r2SCAN with half a core hole run on amorphous In-Ga-O with In:Ga = 1:1, O atom (neighbours In at 2.06 Å (which has 5 O), In at 2.11 Å (5 O), In at 2.14 Å (6 O)), quenched structure 8, no defects, broadening of 1 eV, energy axis shifted so the ZnO peak matches experiment (remark: not checked against measurements; a learned potential made the glass) finished: O K-edge XANES peak height (absolute cross section, peak 1 of 2) = 1.13 Mb, peak absorption cross section at the oxygen K edge (2nd peak out of 2) = 0.90 Mb
DFT (r2SCAN) run on amorphous In-Ga-O with In:Ga = 2:1, In atom (bonded to 6 O; 3.12 Å from the defect) at interstitial H (charge +1; as a hydroxyl; nearest metals Ga at 2.6 Å, In at 2.7 Å, In at 2.8 Å, In at 2.8 Å and Ga at 3.1 Å) (remark: not checked against measurements; a learned potential made the glass; without the cell's charged background, about 0.2 eV higher per unit of positive charge; with the core hole its sign may differ) finished: initial-state indium 1s core-electron binding energy minus its mean value in the film without defects = 0.43 eV, ΔEB(In 1s, initial state) with respect to the same site in the defect-free cell = 0.11 eV
LC-ωPBE-D3(BJ)/SMD//B3LYP-D4 run on aqueous cleavage of the Si-O bond of Si(OH)3-OSO2OH (a cluster model of SiO2 in sulfuric acid) by H3PO4 with H3O⁺, 3 additional explicit water molecules, 1 M preassociated etchant, alternative associative pathway, not the lowest path found (remark: this method missed its lab check) finished: Gibbs free energy barrier at 25 °C (largest rise from the reactants or any preceding minimum) = 45.7 kJ/mol
DD-r2SCAN + one-dimensional multiphonon theory with HSE06 coupling run on OZn, arsenic substitutional on oxygen, net spin moment: 1 μB for charge +4, 0 μB for charge +3 (remark: it has rearranged away from the named sites; one charge is never the lowest (negative U); the same atoms are lower as another defect; an unsure charge correction; from an extrapolated curve; other routes probably dominate; such values missed their lab check badly, and real capture can be far faster) finished: direct nonradiative multiphonon electron capture cross section at room temperature, initial charge state +4 = 5e-20 cm²
optB86b-vdW on r2SCAN geometries run on Ni2Si in Pnma, No. 62, manganese diffusing interstitially, lattice constants ordered as b < a < c (remark: not checked against measurements) finished: diffusion barrier along [010] = 0.78 eV, migration barrier in all three dimensions = 0.87 eV, solution energy at the highest saddle point, relative to bulk Mn = 4.20 eV
BEEF-vdW on rev-vdW-DF2 geometries run on clean GaN(10-10) surface, ordered monolayer of the phosphonic acid C7H9O3P (R-PO(OH)2 → RPO3H* + H*, R = benzyl, H* on a surface anion), molecular coverage 4.06 nm⁻², 2 per periodic cell (remark: not checked against measurements; protons moved, so the layer isn't quite the equation's product) finished: average reaction energy per adsorbate (uncoated surface and gas as reference, negative = favourable) = -4.16 eV
DFT (r2SCAN) run on bixbyite In2O3, zinc substitutional on indium, at the In site with 6 O neighbors (average distance 2.19 Å), spin moment 2 μB in the +1 charge state and 1 μB in the 0 charge state (remark: the same atoms are lower as another defect) finished: ΔQ (+1/0) = 1.02 amu^½ Å, peak atomic displacement for the +1/0 charge-state pair = 0.07 angstrom
r2SCAN on HSE06 geometries run on HfSiO4 in I41/amd, Mn on Hf's site, charge -2, spin 5/2, about D2d symmetry, nucleus: O with 1 Si at 1.60 Å, 1 Hf at 2.15 Å and 1 Mn at 2.17 Å, 2.17 Å from the atom with the most spin, mean of 4 alike finished: electric quadrupole interaction constant eQV_zz/h of O-17 = -2.55 MHz, atomic spin population (Voronoi partitioning) = 0.041 electrons
DFT (r2SCAN) run on C vacancy near the SiO2 interface on both polar faces of 4H-SiC (model 3), 0.7 Å into the 4H-SiC from interface 2, the C face, (000-1), of 4H-SiC against SiO2, at a site bonded to 4 Si, Fermi level at the VBM of 4H-SiC, against graphite (remark: one site in one model; the defect moves or rebonds away from this site; includes a wider rearrangement of the stack; not checked against measurements) finished: defect formation energy in charge state 0 = 2.02 eV
rev-vdW-DF2//r2SCAN+rVV10 run on H-passivated GaN(0001), neutral As atom on N's site, 0.75 ML H coverage, 1.05 nm² surface cell (remark: r2SCAN+rVV10 missed its lab check; includes a rearrangement of the surface) finished: segregation energy from layer 6 to layer 4, negative if favorable = -0.35 eV
ωB97M-V/C-PCM//B3LYP-D4 run on Si(C6H5)(OH)2-OSiH3 + HF Si-O bond-cleavage step in water, on a cluster model of a low-κ film or silane monolayer, microsolvated by 3 extra waters, 1 mol/L etchant, associative route (remark: this method missed its lab check) finished: Gibbs free energy barrier at 25 °C (largest rise from the reactants or any preceding minimum) = 62.2 kJ/mol, log10 of the pseudo-first-order Eyring rate constant per bond in s⁻¹ at 25 °C and 1 mol/L etchant = 1.9
DFT (r2SCAN) run on rutile GeO2, pair made of an arsenic substitutional on germanium and a silicon substitutional on germanium, lowest-energy configuration for each charge state (remark: not checked against measurements) finished: P_min (q = +1, EF at VBM), lowest principal value of the elastic dipole tensor Pij (P > 0 for expansion) = -12.2 eV, second-largest principal value of the elastic dipole tensor Pij at q = +1 with the Fermi level at the valence band edge (positive sign for expansion) = -9.6 eV, elastic dipole tensor, max. principal value (q = +1, EF at VBM, > 0 for expansion) = -4.2 eV
binary-encounter-Bethe (BEB) theory on G0W0 levels//ωB97X-D3(BJ) run on gaseous SbH2(SiH3), name: dihydrido(silyl)antimony (remark: this method missed its lab check) finished: maximum total electron-impact ionization cross section = 10.8 Å²
G0W0@ωB97X-D3(BJ)//ωB97X-D3(BJ) run on gaseous 4-CF3C6H4NH2, name: 4-(trifluoromethyl)aniline (remark: not checked against measurements) finished: negative of the energy of occupied level 25 relative to vacuum, counted from the highest, degenerate levels grouped = 29.0 eV, negative of the energy of occupied level 26 relative to vacuum, counted from the highest, degenerate levels grouped = 37.6 eV, negative of the energy of occupied level 27 relative to vacuum, counted from the highest, degenerate levels grouped = 40.3 eV
optB88-vdW//rev-vdW-DF2 run on cyclo[CCHCH(O)CHCH]* on Pt(111) (remark: the same calculation in rev-vdW-DF2 missed its lab check) finished: formation energy relative to H2O(g), CH4(g) and H2(g) = 6.45 eV
optB86b-vdW run on bilayer of GaSe-type Ga2SeTe (Te-Ga-Ga-Se from the bottom) on SnSe2 sliding from AbC AccA to AbC BaaB stacking, sites labeled bottom to top, uppercase for anions and lowercase for cations, strained to the same lattice parameter (remark: not checked against measurements; rough, as the gap is nearly or fully closed; sensitive to the choice of valence shells) finished: interlayer binding energy (in AbC AccA stacking) = 21.05 meV/Å², activation energy for interlayer sliding from AbC AccA stacking = 28.50 meV per unit cell, sliding energy barrier per unit area out of AbC AccA stacking = 2.182 meV Å⁻², energy barrier to sliding out of AbC BaaB stacking = 11.92 meV per unit cell, τ_max out of AbC AccA stacking = 420 MPa
harmonic transition-state theory on optB88-vdW//rev-vdW-DF2 run on the reaction Ir(CH2CHCHCH2)(Cp)* → Ir(CH2CHCCH2)(Cp)* + H* on Ir(211) precovered with 5.5 H per nm², 1.82 nm² cell (remark: the same calculation in rev-vdW-DF2 missed its lab check on clean surfaces' barriers; may be too fast, as any rise to the separated fragments isn't counted) finished: log10 k_fwd (s⁻¹) at 200 °C = 4.6, log10 k_fwd (s⁻¹) at 300 °C = 6.1, log10 k_fwd (s⁻¹) at 400 °C = 7.2, log10 of the unblocked reaction probability per gas-surface encounter at 300 °C (no blocking by the layer) = 0.0
B3LYP-D4/C-PCM run on first transition state in the aqueous cleavage of the Ge-N bond of GeF3-NHGe(OH)3 (a cluster model of the oxidised surface of a nitride of Ge) by acid hydrolysis with H3O⁺, 3 further explicit waters, etchant at 1 mol/L, associative path; at this point: Ge-O forms finished: internuclear distance of the scissile Ge–N bond to the leaving group = 1.776 angstrom, magnitude of the imaginary frequency ν‡ = 50 1/cm, forming Ge–O bond distance = 3.370 angstrom, angle of the bond being formed to the leaving-group bond = 63 degrees
rev-vdW-DF2 run on HfO2(-111) (monoclinic, hydroxylated, terminal OH 2.3/nm², bridging OH 2.3/nm²), band of the bend of OH bonded to two Hf (the lower in wavenumber of 2 such; one mode per cell) at the reacting site before the step O-H* + GaEt3 → O-GaEt2* + C2H6, 1.3 nm² per periodic cell (remark: not checked against measurements) finished: infrared band strength per cell for out-of-plane polarisation = 29 km/mol
r2SCAN with a full core hole run on a-In–Ga–Zn–O with cation ratio In:Ga:Zn = 2:1:3, O atom (of a hydroxyl; neighbours Zn at 2.07 Å (which has 5 O), In at 2.23 Å (6 O), In at 2.30 Å (6 O); H at 0.986 Å; 0.99 Å from the defect) at interstitial H (charge +1; as a hydroxyl; nearest metals In at 2.3 Å, Zn at 2.5 Å, In at 2.6 Å, Zn at 3.0 Å and In at 3.1 Å) (remark: such values missed their lab check; a learned potential made the glass) finished: O K-edge XAS onset shift vs. the same atom in the defect-free structure = 1.94 eV, shift in the center of gravity of the O K-edge absorption relative to the same atom without the defect = 1.09 eV
r2SCAN-D4//ωB97X-D3(BJ) run on gas-phase dissociative ionization e⁻ + Si(OMe)3(Me-amd) → Si(OMe)2(Me-amd) + OCH3⁺ (rearranged) + 2 e⁻, Me-amd: N,N'-dimethylacetamidinato (remark: not checked against measurements) finished: thermochemical threshold at 0 K = 11.87 eV
RPBE run on a single Cr adatom at an A step (with a square microfacet) of Pd(111) (remark: the same calculation in r2SCAN+rVV10 missed its lab check on barriers; the slab's magnetism may be an artefact) finished: Ea for hopping on the upper terrace = 0.071 eV, hop barrier for an adatom attached at the step's foot, moving along the step = 0.443 eV, energy barrier for an adatom at the upper step edge to hop down to the lower terrace = 0.523 eV, Ehrlich-Schwoebel (ES) barrier, hopping mechanism, as descent saddle minus terrace saddle = 0.494 eV, step-edge exchange barrier for downward transport, referenced to the adatom at the upper edge = 0.161 eV, saddle-point energy for step descent by exchange relative to the terrace-diffusion saddle point = 0.131 eV
r2SCAN+rVV10 run on shorted parallel-plate capacitor made of (0001)-oriented WZ Al0.67Sc0.33N and (111)-oriented, titanium-terminated TiN electrodes, 8 cation planes thick, ordered alloy with zigzag chains of the rarer cation, rock-salt TiN strained to fit the film, single domain, with Ga in place of all the outermost cations at its top interface, polarized away from the top interface (remark: not checked against measurements) finished: mean cation–anion relative polar displacement along the plane normal in the bulk = 0.50 angstrom
HSE06 ΔSCF on r2SCAN geometries run on zircon (O4SiZr), pair made of an aluminum substitutional on silicon and a hydrogen interstitial, charge 0, atom: O with 1 Al at 1.71 Å and 2 Zr at 2.04 to 2.21 Å, 1.7 Å from the defect (remark: such values missed their lab check) finished: O 1s binding energy shift with respect to the pristine bulk = -0.81 eV
hybrid DFT (HSE06) run on HfZrO4 in Pc, Y on Hf's site, polar orthorhombic phase, Hf and Zr in alternate (001) planes, charge 0, spin 1/2, about C1 symmetry, nucleus: O with 2 Hf at 2.13 to 2.21 Å, 1 Zr at 2.29 Å and 1 O at 2.36 Å, with the most spin (remark: a lower, rearranged state exists; the defect's images may have set the spin's place) finished: p contribution to the site's PAW-sphere spin magnetisation = 0.519 electrons
r2SCAN+rVV10 run on β-Si3N4(0001) with surface densities of 6.0 nm⁻² for NH2 and 6.0 nm⁻² for NH, band of the Si-N stretch of NH2 bonded to Si (3 modes per cell) at the reacting site before the step N-H* + HfCp(NMe2)3 → N-Hf(C5H5)(NMe2)2* + HNMe2, 1.5 nm² per periodic cell (remark: not checked against measurements) finished: infrared band strength per cell for out-of-plane polarisation = 71 km/mol
HSE06-D3(BJ)//r2SCAN+rVV10 run on fluorinated β-Ga2O3(010), with 11.6 F per nm², ligand transfer F* + SiHCl(CH3)2 → H* + SiFCl(CH3)2, which hands H to a top Ga atom (originally bonded to 3 F and 2 O), 1.37 nm² cell (remark: r2SCAN+rVV10 missed its lab check on barriers; a more strongly bound state lies off this path; the surface is metastable, as it has a lower form) finished: max_(i<j) (Ej − Ei) along the reaction path, including desorption = 0.93 eV
DFT (PBEsol) run on an α-In2Se3-type monolayer of Ga2SSe2 (S-Ga-Se-Ga-Se from the bottom), the polar form is the one with its fourfold metal below, in a form with the polarity reversed, on its own relaxed lattice (remark: not checked against measurements) finished: relative energy with respect to the polar structure = 32.16 meV per 5-atom cell
r2SCAN+rVV10 with HSE06 band edges run on ordered GeSe0.25S0.75 in P-1, No. 2, vanadium substitutional on germanium, ordered alloy, 2i site 3-fold coordinated by S, average bond length 2.44 Å, elemental reservoirs (remark: not checked against measurements) finished: midgap formation energy = -1.10 eV, lowest-formation-energy charge state at midgap = 0.00 e
r2SCAN on r2SCAN+rVV10 geometries run on a free-standing (101) film of 8 cation layers cut from polar orthorhombic (Pca21) ZrO2, polar axis c, with 3 × (O added as a peroxide) on each face per 37 Å² cell (remark: not checked against measurements; includes the effect of the field from its faces' net charge; the bare film is only metastable) finished: oxygen adsorption energy E_ads per adatom in the peroxo configuration, with respect to the clean film and O2 (exothermic if negative) = 0.253 eV
DFT (r2SCAN) run on Si in Fd-3m, No. 227, Ni substituting for Si at the 90° Shockley partial, Burgers vector 1/6⟨112⟩, line along ⟨110⟩, glide plane (111), core structure: glide set, with the single-period reconstruction, one defect per 15.4 Å of line finished: nearest-neighbor distance of Ni at the dislocation core, charge state 0 = 2.21 angstrom, net atomic charge of Ni at the dislocation core from Löwdin population analysis, charge state 0 = 0.53 e, distance of the lowest-energy site from the dislocation core centre, charge state 0 = 1.1 angstrom, ΔV/V (Voronoi) of its most favorable site in the clean core (q = 0) = -1.2 %
hybrid DFT (HSE06) run on cubic AsB in F-43m, No. 216, chromium substitutional on boron, net spin moment: 2 μB for charge +1, 3 μB for charge 0 (remark: may be a broken-symmetry spin state) finished: ΔQ (+1/0) = 2.77 amu^½ Å, peak atomic displacement for the +1/0 charge-state pair = 0.20 angstrom